First-principles data

crystal  system  functional  remark  result
missing O atom with N added, near the boundary of amorphous SiO2 on amorphous InGaZnO4 (model 2)  1.7 Å into the amorphous SiO2 from interface 1  HSE06  one site in one model; includes a wider rearrangement of the stack; not checked against measurements  dissociation energy for release of a free N atom, defect charge q = +2 in both initial and final states 3.48 eV; binding energy with respect to atomic N (positive = exothermic binding) at E_F = E_V of amorphous InGaZnO4 3.48 eV; N binding energy with E_F at midgap of a-InGaZnO4 (free-atom reference, positive = bound) 3.84 eV
V_O with added N near the a-Al2O3/a-In3GaZn2O8 interface  2.6 Å into the amorphous In3GaZn2O8 from interface 1  r²SCAN  one site in one model; the defect moves or rebonds away from this site; a lower structure may be missing; includes a wider rearrangement of the stack; not checked against measurements  dissociation energy for release of a free N atom, defect charge q = +2 in both initial and final states 2.55 eV; binding energy with respect to atomic N (positive = exothermic binding) at E_F = E_V of amorphous In3GaZn2O8 2.96 eV; N binding energy with E_F at midgap of a-In3GaZn2O8 (free-atom reference, positive = bound) 2.56 eV; dissociation energy for release of a free N atom, E_F = E_CBM of a-In3GaZn2O8 4.14 eV
V_O with added N near the a-Al2O3/a-InGaZnO4 interface  1.2 Å into the amorphous Al2O3 from interface 1  r²SCAN  one site in one model; includes a wider rearrangement of the stack; a lower structure may be missing; not checked against measurements  dissociation energy for release of a free N atom, defect charge q = +2 in both initial and final states 1.73 eV; N binding energy with E_F at midgap of a-InGaZnO4 (free-atom reference, positive = bound) 1.73 eV; dissociation energy for release of a free N atom, E_F = E_CBM of a-InGaZnO4 3.09 eV
V_O with added N near the a-Al2O3/a-InGaZn4O7 interface  2.2 Å into the amorphous InGaZn4O7 from interface 1  HSE06  one site in one model; not checked against measurements  dissociation energy for release of a free N atom, defect charge q = +1 in both initial and final states 3.17 eV; dissociation energy for release of a free N atom, defect charge q = 0 in both initial and final states 4.13 eV; dissociation energy for release of a free N atom, E_F = E_CBM of a-InGaZn4O7 4.85 eV